Calculations on the reaction O-TiBr3* + H2O → O-TiBr2(OH)* + HBr (co-reactant's ligand exchange; following O-H* + TiBr4 → O-TiBr3* + HBr; the grafted Ti is bonded to one O and one OH of the surface) on OH-terminated anatase TiO2(001) with 4.7 terminal OH groups per nm² (1.28 nm² cell) with r²SCAN+rVV10 yield a length of the new Ti-O bond in the product of 1.77 Å.